At the PBEsol level, AgHg2InSe2S2 in P1 shows an energy relative to the Fmm2 order of -0.651 meV/atom.
According to mBEEF, Ag₂CoSiTe₄ in I-42m (+2.4% (001) biaxial strain) has a net moment of 0.37 μB/atom.
At the r²SCAN+D3(BJ) level, Sr₄PdCuZn₂ in P-6m2 (keeping the Ba₄PdCuZn₂ lattice) shows a density of states within about 0.2 eV of the Fermi level of 0.703 states/eV per atom, a shear modulus (Hill average) of 5.48 GPa, a Young's modulus (Hill average) of 13.88 GPa, an elastic constant C11 of 34.86 GPa, an elastic constant C12 of 17.28 GPa and an elastic constant C13 of -0.55 GPa.
According to MS1, Sn7C7Si2 in P3m1 (remark: doubtful: it includes the strain energy of another functional's geometry) has an energy of formation of 1.13 eV/atom.
At the HSE06 level, Ba₂FeF₆ in I4/mmm (antiferromagnetic order between adjacent (110) planes) shows a net moment of 0.00 μB/atom.
At the HSE06 level, Hf₅C₄Se in R-3m shows a density of states within about 0.2 eV of the Fermi level of 0.373 states/eV per atom.
According to PBEsol+DMFT, RhFe₃ in Pmmn has a largest lasting moment of a d shell in the paramagnet of 0.724 μB, a largest instantaneous moment of a d shell of 2.021 μB and a mass enhancement of the quasiparticles of 1.864.
According to PBEsol, CdZrN₂ in I4₁/amd has a hole mass (harmonic mean over directions) of 0.569 m_e, a shear modulus (Hill average) of 84.14 GPa, a Young's modulus (Hill average) of 218.8 GPa, an elastic constant C11 of 335.2 GPa and an elastic constant C12 of 168.4 GPa.
According to r2SCAN, Ti3Ru in P4/mmm has a density of states within about 0.2 eV of the Fermi level of 1.176 states/eV per atom, a mean Fermi velocity of 2.818 10⁵ m/s and an energy relative to the Immm structure of 47.99 meV/atom.
At the RS-DDH level, CaB₂Se₄ in I4/m shows a computed band gap of 3.20 eV.
At the PET-OMAD-S (machine-learned potential) level, alpha-molybdenum diboride in P6/mmm (uniaxial strain ε = +1% along [1-100]) shows an energy relative to the unstrained cell of 1.167 meV/atom and a uniaxial stress, positive in tension of 4.441 GPa.
At the PBEsol level, Mg₆SeS₂Te₃ in P31m (-0.5% (0001) biaxial strain) shows a volume of 28.0 Å³/atom.
At the LDA level, Hg₃Zn₅S₅Se₃ in P3m1 (remark: doubtful: it includes the strain energy of another functional's geometry) shows an energy of formation of -0.55 eV/atom.
At the r2SCAN level, V₅Pt₃ in P-4m2 shows an energy of formation of -0.48 eV/atom.
According to r2SCAN, RhSnTe in P2₁/c has a volume of 22.6 Å³/atom.
At the SevenNet-0 (machine-learned potential) level, Co₁₀NiPtAl₄ in Imm2 shows a volume of 11.6 Å³/atom.